Computed values

GaAl4P2As3 [I-4m2], -1.5% uniaxial strain along [110] by LMBJ -> calculated smallest direct gap 2.223 eV
Al4CO4 [Cmc21], +1% biaxial strain in the (001) plane, other dimensions held by DFT-HSE06 -> calculated smallest direct gap 5.218 eV